Simulation summary

- PuPt2Si2 (Cmme), Sb substituting for Si (4-fold site), 1 in 12: DFT-LDA (remark: not the ground state) DOS within ~0.4 eV of E_F 1.803 states/eV per atom, spin polarisation in the vicinity of the Fermi level 72.74 %, cell spin magnetic moment 31.74 μ_B
- K2Li2ThS4 (C2/m), (010) surface, 6.2 Å film: GAM EA 1.8 eV
- ordered Zr0.5Ti0.5MoC2 (010) (C2/m), 7.7 Å thick film: DFT-LDA work function φ 4.1 eV
- AgAl (P4/nmm), (100) surface, 8.6 Å film: GGA-PBEsol work function φ 4.2 eV
- PdNiSi (P-62m): OFR2 (remark: doubtful: the cell and its end members may not have kept one structure) E_mix (ref. Pd2Si and Ni2Si, both P-62m) 117.9 meV atom⁻¹
- ordered In0.2Ga0.2Al0.6P (11-20) (R3m), 7.8 Å thick film: DFT-LDA EA 4.2 eV
- Tl2Se2O5 (P1), neutral O vacancy (site 2 of 5), 27-atom cell: HLE16 calculated width of the largest electronic gap close to E_F 2.469 eV, calculated occupied-unoccupied gap 2.469 eV
- HfCu2Tl2Se4 (010) (C2/m), 7.7 Å thick film: GGA-PBEsol surface energy γ 0.4 J/m2
- perite BiPbO2Cl (110), 15.3 Å thick film: OFR2 ionisation energy 5.4 eV
- NiSeS (P213), (001) surface, 8.5 Å film: r²SCAN nearest-neighbor distance averaged over all atoms 2.274 Å, film thickness measured between the outermost atomic centers 7.378 Å, shortest nearest-neighbor distance 2.260 Å
- IrTaSi (Pnma), silver incorporated on the tantalum sublattice, 6.25% Ag doping: r²SCAN DOS within ~0.4 eV of E_F 0.332 states/eV per atom
- ordered In0.8Ga0.2As0.6Sb0.4 (010) (Cm), 6.6 Å thick film: r²SCAN nearest-neighbor distance averaged over all atoms 2.609 Å, film thickness measured between the outermost atomic centers 5.185 Å, shortest nearest-neighbor distance 2.428 Å
- Ti5ZrC6 (P-3m1): optB88-vdW DOS within ~0.4 eV of E_F 0.166 states/eV per atom
- InTaOBr4 (P1), neutral H interstitial, 28-atom cell, from the pure elements: vdW-DF-cx (remark: doubtful: it includes the strain energy of another functional's geometry) defect formation energy 0.8 eV
- Al2Fe3B2 (Cmmm): r²SCAN DOS within ~0.2 eV of E_F 0.429 states/eV per atom, spin polarisation in the vicinity of the Fermi level 61.17 %, max. atomic spin moment m_s 1.385 μ_B
- Ge5Si4C (11-20) (R3m), 3.8 Å thick film: r²SCAN EA 4.6 eV
- RbBa2TaO5 (Immm), (100) surface, 8.1 Å film: HSE nearest-neighbor distance averaged over all atoms 2.207 Å, film thickness measured between the outermost atomic centers 6.644 Å, shortest nearest-neighbor distance 1.853 Å
- Fe4ZnMnO8 (F-43m), platinum incorporated on the iron sublattice, 1 of 8 replaced: r²SCAN cell spin magnetic moment 44 μ_B, max. atomic spin moment m_s 4.239 μ_B
- ordered In0.4Ga0.6As0.6Sb0.4 (Imm2): GGA-PBEsol Debye temperature Θ_D from the average sound velocity 255.4 K
- ZrSc2N3, (001) slab, ~10 Å thick ({110} of the parent cubic lattice): HSE work function φ 2.1 eV
- Cd2MgS3 (001) (Immm), 11.3 Å thick film: GGA-PBEsol ionisation energy 5.4 eV
- Li2Na3SbO5 (Cm): AM05 electron effective mass m* 0.41 m0
- CuAgF6 (11-20) (R-3), 7.9 Å thick film: PBEsol+U magnetic moment per atom 0.0 μB per atom
- Sc5GeTe4 (110) (I4/m), 12.9 Å thick film: r²SCAN work function φ 3.2 eV
- Li3Na2FrP2 (R-3m): r²SCAN V/N 25 Å³ per atom
- InPd2Sb (001) (P2_1/c), 9.2 Å thick film: GGA-PBEsol nearest-neighbor distance averaged over all atoms 2.640 Å, film thickness measured between the outermost atomic centers 8.361 Å, shortest nearest-neighbor distance 2.561 Å
- B20 RuGe (P213), Se substituting for Ru, 1 in 16: r²SCAN+D3(BJ) energy of substitution 3.1 eV
- ordered Hf0.75Ti0.25S2 (R-3m), lanthanum incorporated on the hafnium sublattice, 1 of 12 replaced: r²SCAN+D3(BJ) a-axis length 7.238 Å, lattice parameter c 17.77 Å, avg. dopant–NN distance (6 neighbors) 2.789 Å, ΔV_atom/V_atom 1.440 %
- orthorhombic CuGeO3 (Pmma), Al substituting for Cu, 1 in 8: r²SCAN+D3(BJ) (remark: not the ground state; doubtful) energy of substitution -5.1 eV
- Pb2MgS2Se (P3m1), neutral lead vacancy (next to 3 S and 3 Se), supercell size: 24 atoms: HSE average outward displacement of the defect's nearest neighbors 0.177 Å, maximum change in position of a host atom 0.274 Å
- Sn2Pt4LaCa (P-6m2), antimony incorporated on the tin sublattice, 1 of 8 replaced: optB88-vdW (remark: doubtful: it includes the strain energy of another functional's geometry) energy of substitution 0.1 eV
- CoSb2O3Br2 (P-1), sheet, 1 layer: r²SCAN+rVV10 (remark: not the ground state) magnetic moment per atom 0.4 μB per atom